DFT-HSE06 predicts that TiGe3O8 (Immm) has a theoretical electronic band gap of 3.43 eV. DFT-PBE gives rock-salt BaS (Fm-3m) a theoretical electronic band gap of 2.23 eV. As measured, it has a band gap of 3.8 eV (rock salt). DFT-PBE gives ordered Hf0.5Zr0.5N (C2/m) (biaxially strained by +1.6% in the (010) plane) a theoretical electronic band gap of 0.00 eV. rev-vdW-DF2 gives Ir3Co7 (P3m1) (under 10 GPa) a theoretical electronic band gap of 0.00 eV. DFT-PBEsol predicts that Rb2AgInCl6 double perovskite has a theoretical electronic band gap of 0.76 eV. DFT (LDA) predicts that SrCdPF (P4/nmm) has a theoretical electronic band gap of 1.26 eV. revPBE+D3(BJ) predicts that ordered HgS0.5Se0.5 (P-4m2) has a theoretical electronic band gap of 0.00 eV. PBE+U gives CuCl (F-43m) (on the lattice of CuBr) a theoretical electronic band gap of 1.97 eV. When unstrained CuCl (F-43m) is measured, the band gap is 3.4 eV (direct). DFT-PBEsol predicts that CuBi (P63/mmc) (+2.4% uniaxial strain along [1-100]) has a theoretical electronic band gap of 0.00 eV. When unstrained CuBi (NiAs type, P63/mmc) is measured, the band gap is 0 eV (a metal, no gap). HSE06@PBE predicts that Zn6S5Se (P3m1) has a theoretical electronic band gap of 2.52 eV. DFT-PBE gives wurtzite AlN (P63mc) (+2.4% uniaxial strain along [11-20]) a theoretical electronic band gap of 3.99 eV. In the lab, unstrained AlN (P63mc) shows a band gap of 6.0 eV (direct). PBE0 gives InB5N6 (P-62m) a theoretical electronic band gap of 5.25 eV.